At the DFT (r2SCAN) level, the (010) surface of TiCu3 (Pmmn) shows a work function of 4.55 eV. According to DFT (r2SCAN), a (01-15) slab of eta-Hf3N2 (R-3m) has a work function of 3.27 eV.